Calculated properties

According to r2SCAN+rVV10, orthorhombic MgRb2Se2 (Ibam, no. 72) has an average QTAIM charge of Rb of 0.79 e, an average QTAIM charge of Mg of 1.63 e and an average QTAIM charge of Se of -1.61 e.
At the r²SCAN level, β-MnS (F-43m, no. 216) shows an average QTAIM charge of Mn of 1.22 e and an average QTAIM charge of S of -1.22 e.